Calculated properties

[PBEsol on HSE06 geometries] wurtzite AlN in P6_3mc, complex of Al-site Be and Al-site Ge (Be(Al)–Ge(Al)), charge -1, spin 1/2, about Cs symmetry, nucleus: Al with 4 N at 1.89 to 1.91 Å, 2.94 Å from the atom with the most spin, mean of 2 alike, the higher in isotropic coupling's size of 2 such (remark: this charge is never the stable one; the isotropic part lacks core polarization): ²⁷Al isotropic hyperfine coupling constant = -5.11 MHz, b(²⁷Al) = (A_∥ − A_iso)/2 = 1.46 MHz
[HSE06] α-Al2O3, complex of Al-site Hf and Al-site Hf (Hf(Al)–Hf(Al)), charge -1, spin 1/2, about Ci symmetry, nucleus: Al with 6 O at 1.84 to 2.00 Å, 2.91 Å from the atom with the most spin, mean of 2 alike (remark: the isotropic part lacks core polarization): ²⁷Al isotropic hyperfine coupling constant = 9.11 MHz, b(²⁷Al) = (A_∥ − A_iso)/2 = 0.39 MHz